Calculated properties

| formula | case | method | result |
|---|---|---|---|
| [Hf(CHO2)(OH)3(H2O)2] in aqueous solution | distorted octahedral, singlet, ligand bound by 1 carboxyl O; ligand, in any protonation state: formate | ωB97M-V/SMD//B3LYP-D4 with no outer waters | Wiberg bond order from Hf to the ligand's carboxyl O 0.46; lowest Wiberg bond order from Hf to hydroxide 0.83; highest Wiberg bond order from Hf to hydroxide 0.86; lowest Wiberg bond order from Hf to water 0.29; highest Wiberg bond order from Hf to water 0.33 |
| aqueous [Hf(C2H3O2)(OH)5]²⁻ | distorted pentagonal bipyramidal, singlet, ligand bound by 2 carboxyl O; ligand, in any protonation state: acetate | ωB97M-V/SMD//B3LYP-D4 with no outer waters | Wiberg bond order from Hf to the ligand's carboxyl O 0.26; lowest Wiberg bond order from Hf to hydroxide 0.61; highest Wiberg bond order from Hf to hydroxide 0.67 |